DFT results

Compound & Symmetry & Theory & Result \\
\hline
Ba3In2Sb4 & C2/m & r²SCAN+rVV10 & reflectivity at 450 nm 44 %; reflectivity at 550 nm 44 %; reflectivity at 633 nm 45 %; reflectivity at 650 nm 45 % \\
Fr2TeCl4 & I4/mmm & r²SCAN+rVV10 & average electron effective mass 1.10 m_e \\